{"formula": "CdHOBr", "sg": "P6_3mc", "case": "+1.5% biaxial strain in the (0001) plane", "xc": "r2SCAN", "remark": "without LO-TO splitting", "maximum zone-center phonon frequency (no LO-TO splitting) [cm-1]": 3711}
{"formula": "Ga2Sb2TeS3Se2", "sg": "P1", "xc": "r2SCAN", "remark": "without LO-TO splitting", "maximum zone-center phonon frequency (no LO-TO splitting) [cm-1]": 346}
{"formula": "Ga3SbNAs3", "sg": "Amm2", "xc": "r2SCAN", "remark": "without LO-TO splitting", "maximum zone-center phonon frequency (no LO-TO splitting) [cm-1]": 499}
{"formula": "Mg2Nb2Se7", "sg": "C2/m", "xc": "r2SCAN", "remark": "without LO-TO splitting", "maximum zone-center phonon frequency (no LO-TO splitting) [cm-1]": 308}
{"formula": "rhombohedral LaGaO3", "case": "+3.6% uniaxial strain along [1-100]", "xc": "PBEsol", "remark": "without LO-TO splitting", "maximum zone-center phonon frequency (no LO-TO splitting) [cm-1]": 680}
{"formula": "ordered AlAs0.5Sb0.5", "sg": "I-42d", "xc": "PBEsol", "remark": "without LO-TO splitting", "maximum zone-center phonon frequency (no LO-TO splitting) [cm-1]": 358}
{"formula": "Heusler MgPd2In", "xc": "HISS", "remark": "without LO-TO splitting", "maximum zone-center phonon frequency (no LO-TO splitting) [cm-1]": 245}
{"formula": "1T-MnSe2", "sg": "P-3m1", "case": "+2.25% biaxial strain in the (0001) plane", "xc": "r2SCAN+rVV10", "remark": "doubtful; without LO-TO splitting", "maximum zone-center phonon frequency (no LO-TO splitting) [cm-1]": 280}
{"formula": "Hf3Si2", "sg": "P4/mbm", "case": "-3% biaxial strain in the (110) plane, other dimensions held", "xc": "MACE-MPA-0 (machine-learned potential)", "remark": "without LO-TO splitting", "maximum zone-center phonon frequency (no LO-TO splitting) [cm-1]": 411}
{"formula": "InGaB2As4", "sg": "Amm2", "case": "on the lattice of InGaB2P4", "xc": "PBEsol", "remark": "without LO-TO splitting", "maximum zone-center phonon frequency (no LO-TO splitting) [cm-1]": 660}
{"formula": "Ge3STe5", "sg": "P3m1", "xc": "rVV10", "remark": "without LO-TO splitting", "maximum zone-center phonon frequency (no LO-TO splitting) [cm-1]": 171}
{"formula": "BaY2O4", "sg": "Cmcm", "case": "on the lattice of BaLa2O4", "xc": "HSE12s", "remark": "without LO-TO splitting", "maximum zone-center phonon frequency (no LO-TO splitting) [cm-1]": 497}
{"formula": "ordered Cd0.5Hg0.25Zn0.25Te", "sg": "Cm", "xc": "r2SCAN", "remark": "without LO-TO splitting", "maximum zone-center phonon frequency (no LO-TO splitting) [cm-1]": 170}
{"formula": "VW2B2", "sg": "P4/mbm", "xc": "PET-OMAD-S (machine-learned potential)", "remark": "without LO-TO splitting", "maximum zone-center phonon frequency (no LO-TO splitting) [cm-1]": 661}
{"formula": "CsZnI3", "sg": "Cmc2_1", "case": "at 1.5 GPa", "xc": "r2SCAN", "remark": "without LO-TO splitting", "maximum zone-center phonon frequency (no LO-TO splitting) [cm-1]": 202}
{"formula": "BaHgAsH", "sg": "P4/nmm", "case": "-1% biaxial strain in the (001) plane", "xc": "r2SCAN", "remark": "without LO-TO splitting", "maximum zone-center phonon frequency (no LO-TO splitting) [cm-1]": 776}
{"formula": "CaHfN2", "sg": "R-3m", "xc": "PBEsol", "remark": "without LO-TO splitting", "maximum zone-center phonon frequency (no LO-TO splitting) [cm-1]": 623}
{"formula": "CdZn5S4Se2", "sg": "P3m1", "case": "+6.75% shear strain between [0001] and [11-20]", "xc": "r2SCAN", "remark": "without LO-TO splitting", "maximum zone-center phonon frequency (no LO-TO splitting) [cm-1]": 339}
{"formula": "KTlBa2Br6", "sg": "R3", "xc": "r2SCAN", "remark": "without LO-TO splitting", "maximum zone-center phonon frequency (no LO-TO splitting) [cm-1]": 130}
{"formula": "Sc3VO4Br4", "sg": "Fmm2", "case": "at 3 GPa", "xc": "r2SCAN+D3(BJ)", "remark": "without LO-TO splitting", "maximum zone-center phonon frequency (no LO-TO splitting) [cm-1]": 683}
{"formula": "Nb5Al3", "sg": "Cmmm", "xc": "PET-MAD-S 1.6 (machine-learned potential)", "remark": "without LO-TO splitting", "maximum zone-center phonon frequency (no LO-TO splitting) [cm-1]": 331}
{"formula": "Nb3Al5As", "sg": "C2", "xc": "HSE06", "remark": "without LO-TO splitting", "maximum zone-center phonon frequency (no LO-TO splitting) [cm-1]": 369}
{"formula": "Zr5Al", "sg": "Cmmm", "xc": "HSE06", "remark": "without LO-TO splitting", "maximum zone-center phonon frequency (no LO-TO splitting) [cm-1]": 243}
{"formula": "Ni3CuAl2", "sg": "P4/mmm", "xc": "PBEsol", "remark": "without LO-TO splitting", "maximum zone-center phonon frequency (no LO-TO splitting) [cm-1]": 360}